Simulation summary

compound; symmetry; method; result
TiGeO4; Immm; DFT (LDA); avg. distance from Ge to its 4 NNs 1.839 Å
Sn3GeSi8; C2, No. 5; DFT-r2SCAN; "avg. distance from Ge to its 4 NNs 2.417 Å; avg. distance from Sn to its 4 NNs 2.566 Å"